First-principles data

According to a learned potential, on a structure that the potential relaxed and DFT didn't, PdCuBe₃B [No. 160] has an equilibrium volume V0 from ML force field relaxation only (no DFT relaxation) of 8.86 Å³/atom, a ΔEf with both energy and relaxation from an ML potential instead of DFT of -0.181 eV per atom and a ML-potential decomposition energy (negative if stable, structure relaxed by the potential and not by DFT) of 100 meV/atom. At the a learned potential, on a structure that the potential relaxed and DFT didn't level, Ti₂Be₃ [No. 43] shows an equilibrium volume V0 from ML force field relaxation only (no DFT relaxation) of 11.91 Å³/atom, a ΔEf with both energy and relaxation from an ML potential instead of DFT of -0.080 eV per atom and a ML-potential decomposition energy (negative if stable, structure relaxed by the potential and not by DFT) of 70 meV/atom.